Simulation summary

free-standing (001) slab of tetragonal (P42/nmc) ZrO₂ with 6 cation layers, indexing cell: 3.6 × 3.6 × 5.2 Å, surface substitution: O → 2 F, count on each face: 2 per 26 Å² cell
functional: r2SCAN+rVV10
remark: not checked against measurements; it may have no barrier to the lower form; only metastable
surface stress fxx (x along the 5.08 Å cell edge, tensile > 0): -2.54 N/m
diagonal component of the surface stress tensor perpendicular to the 5.08 Å lattice vector (tension taken as positive): -3.02 N/m
magnitude of the shear component of the surface stress along the 5.08 Å axis: 0.39 N/m